DFT results

r2SCAN gives rhombohedral HNiOCl(010) (R3m) (slab thickness = 9.7 Å) an ionization potential (IP) of 6.78 eV. AM05 predicts that trigonal CaMg2PBi(11-20) (P3m1) (slab thickness = 8.9 Å) has an ionization potential (IP) of 3.93 eV.